Calculated properties

Q: What does DFT-r2SCAN give for La2Pt8B in Amm2?
A: The bulk modulus B is 178 GPa.

Task: estimate the DFT-r2SCAN result for Y2GaS in Cmcm, No. 63.
Answer: bulk modulus B 84 GPa

Task: estimate the DFT-r2SCAN result for VMn2NiP2 in Pmc2_1, No. 26.
Answer: bulk modulus B 118 GPa

Task: estimate the r2SCAN+rVV10 result for Ni2GaGe in P2_1/m, No. 11.
Answer: bulk modulus B 150 GPa

Task: estimate the r2SCAN+rVV10 result for Sr3Y4O9 in R32, No. 155.
Answer: bulk modulus B 121 GPa

Task: estimate the r2SCAN+U result for Na4ZnO3 in Cc, No. 9.
Answer: bulk modulus B 52 GPa

Q: What does DFT-r2SCAN give for YNi3 in R-3m, No. 166?
A: The bulk modulus B is 144 GPa.

Task: estimate the DFT-r2SCAN result for MnNi4 in Cmmm, No. 65.
Answer: bulk modulus B 195 GPa